## TiPtSiGe in Pmc2_1, #26
PET-OMAD-S (machine-learned potential) results
remark: doubtful: it relaxed to a cell whose proportions differ from the given one's by over 8%
lowest Γ-point phonon frequency excluding acoustic modes (imaginary reported as negative): 93.48 cm-1

## Sn2GeSi5 in P-42m, neutral Si interstitial, 32-atom cell
optB88-vdW results
theoretical energy separation between the highest filled and lowest empty states: 0.000 eV

## full-Heusler NbFe2Al, Ta_Nb defect, 1 in 8
DFT (PBE) results
substitution energy: -0.21 eV

## SrCeO3 in P3m1, #156, (11-20) slab, 9.6 Å film
MACE-MPA-0 (machine-learned potential) results
surface formation energy: 0.80 J/m²

## Ni3Cu3Sn2 in Pmm2, #25, Ag_Cu defect (site 2 of 2), 1 in 12
DFT (r2SCAN) results
electronic density of states near the Fermi level (within about 0.4 eV): 0.504 states/eV per atom

## fcc Ni, Mn_Ni defect, 1 in 27
DFT (PBE) results
unit cell dimension a: 3.526 Å
mean distance between the dopant and its 12 nearest neighbours: 2.495 Å
atomic volume change ΔΩ/Ω_0: 0.621 %

## NaV3O8 in P2_1/m, #11, Va_O⁰ defect (site 1 of 8), 48-atom cell
DFT (r2SCAN) results
net spin magnetisation per cell: 2 μ_B
maximum local spin moment: 0.294 μ_B

## alpha-PbO in P4/nmm, #129, sheet, 1 layer
r2SCAN+rVV10 results
electron affinity (EA): 1.78 eV